Simulation summary

Calculations on an Al-for-Mg substitution (AlMg) in Mg2TaN3 (C2/m) (site 2d at 0 0.5 0.5) with HSE06 yield a transition level ε(+1/0) measured from the VBM of 2.13 eV and a transition level ε(+1/0) measured down from the CBM of 0.00 eV.
Calculations on antisite O on the Sb sublattice (OSb) in anti-Ruddlesden-Popper Ca4Sb2O with HSE06 yield a transition level ε(+1/0) measured from the VBM of 1.46 eV, a transition level ε(+1/0) measured down from the CBM of 0.08 eV, a transition level ε(0/−1) measured from the VBM of 1.49 eV and a transition level ε(0/−1) measured down from the CBM of 0.05 eV.
Calculations on a Pm-for-Mo substitution (PmMo) in α-MoTe2 with r2SCAN+rVV10 with HSE06 band edges (remark: further charges may be stable; 4f levels left out) yield a transition level ε(0/−1) measured from the VBM of 0.45 eV and a transition level ε(0/−1) measured down from the CBM of 0.74 eV.
With HSE06, we obtain for K on Ba's site in BaCuScTe2Se (Cmcm) a transition level ε(0/−1) measured from the VBM of 0.01 eV and a transition level ε(0/−1) measured down from the CBM of 1.00 eV.
With r2SCAN+rVV10 with HSE06 band edges, we obtain for interstitial Se (Se_i) in BaB2Se4 (Cc) a transition level ε(+2/0) measured from the VBM of 0.52 eV, a transition level ε(+2/0) measured down from the CBM of 2.40 eV, a transition level ε(−1/−2) measured from the VBM of 2.40 eV and a transition level ε(−1/−2) measured down from the CBM of 0.53 eV.
Calculations on an As-for-Te substitution (AsTe) in In2TeSe4 (I4/m) with r2SCAN+rVV10 with HSE06 band edges yield a transition level ε(+1/0) measured from the VBM of 0.63 eV, a transition level ε(+1/0) measured down from the CBM of 1.42 eV, a transition level ε(0/−1) measured from the VBM of 1.49 eV and a transition level ε(0/−1) measured down from the CBM of 0.56 eV.
Calculations on the La vacancy (VLa) in La2OSeF2 (R-3m) (site 6c at 0 0 0.13) with HSE06 (remark: further charges may be stable) yield a transition level ε(+1/−3) measured from the VBM of 1.09 eV and a transition level ε(+1/−3) measured down from the CBM of 2.67 eV.
With r²SCAN, we obtain for a F–vacancy defect pair (FO–VY) in cubic Y2O3 (Ia-3) (remark: the host may rearrange around F_O–v_Y(+2); the host may rearrange around F_O–v_Y(+1)) a transition level ε(+2/+1) measured from the VBM of 0.02 eV.